Calculated properties

Within AM05, the (100) surface of beta-ZrSi in Cmcm (7.5 Å film) is found to have a vacuum work function of 3.5 eV.
The (001) surface plane of CrAg8 in I4/mmm (film thickness 8.1 Å) was studied in HSE06, where its vacuum work function equals 3.9 eV.
The (110) surface of Rh4Pt5 in I4/mmm (11.6 Å film) was studied in HSE06, where its vacuum work function equals 5.6 eV.
The (010) surface plane of BaCu2Al in Pmmn (film thickness 6.9 Å) was studied in HSE06, where its vacuum work function equals 3.4 eV.